Calculated properties

LDA run on hexagonal palladium nickel phosphide PdNiP in P-62m, No. 189 finished: density of states within about 0.2 eV of the Fermi level = 0.655 states/eV per atom
r²SCAN run on TlInS in Cmcm finished: density of states within about 0.2 eV of the Fermi level = 0.155 states/eV per atom
HSE12+SOC run on trigonal scandium hafnium tin nitride ScHfSnN in P-3m1, No. 164 finished: volume = 17 Å³/atom
HSE12s run on monoclinic Zr2VCN in C2, No. 5 finished: volume = 13 Å³/atom